Computed values

* Ba₂CaZn₃O₃S₃ (R3, No. 146), -4.5% biaxial strain parallel to (0001): MS1 E_strain 33.11 meV per atom, half-trace of the in-plane stress tensor (compression negative) -6.293 GPa
* NaSnBr₃ (sodium tin bromide) (Cmc2₁, No. 36): r2SCAN+rVV10 volume per atom 32 Å^3/atom
* Mg₃RuNi₂In₃ intermetallic (P-62m, No. 189): MACE-MPA-0 (machine-learned potential) C44 24.79 GPa, νH 0.336, speed of sound (longitudinal, polycrystalline) 4.003 km/s, polycrystalline transverse sound velocity 1.991 km/s, Debye temperature from elastic wave velocities 254.7 K
* W2MoS5Te (P3m1): N12 (remark: doubtful: it includes the strain energy of another functional's geometry) E_form -0.7 eV/atom
* Na₂HfBr₂I₄ (C2/m, No. 12): PET-OMat-S (machine-learned potential) softest optical mode frequency at q = 0 (negative if unstable) 22.20 cm^-1
* NbRuAl intermetallic (Cmcm, No. 63), lattice parameters set to ZrRuAl values: r2SCAN+SOC mean density of states in a window of roughly ±0.2 eV centred on EF 0.525 states/eV per atom
* NaHg₂GaTe₄ (sodium mercury gallium telluride) (I-42m, No. 121), lattice parameters set to AgHg₂GaTe₄ values: DFT (PBEsol) (remark: without LO-TO splitting) highest Γ-point phonon frequency 220 cm^-1
* Li₂PtH₄ (lithium platinum hydride) (I4/mmm, No. 139): MS2 volume per atom 9 Å^3/atom
* rhombohedral Ba₂BiSbO₆: r2SCAN meta-GGA E_form -2.2 eV/atom
* BaAu₂P₄ (barium gold phosphide) (Fddd, No. 70), -1% biaxial strain parallel to (010): GW (G0W0 from PBE) calculated smallest direct gap 1.143 eV
* CuAlSnTe₄ (copper aluminum tin telluride) (I-4, No. 82): HSE06 hybrid DFT calculated smallest direct gap 1.298 eV
* Mg₂HfTiAg₈ intermetallic (Immm, No. 71): GAM E_form 0.1 eV/atom
* Mg₂SCl₂ (P-3m1, No. 164): r2SCAN+D3(BJ) volume per atom 20 Å^3/atom
* Sc₃S₄ (scandium sulfide) (I4/mmm, No. 139), -0.8% biaxial strain parallel to (100): PET-MAD-S 1.6 (machine-learned potential) volume per atom 20 Å^3/atom
* Mg₂GeSiN₄ (I-4, No. 82): BLYP+D3(BJ) (remark: doubtful: it includes the strain energy of another functional's geometry) E_form -1.2 eV/atom
* CdHg2Zn2Se5 (R3m): DFT (PBEsol) incompressibility 55 GPa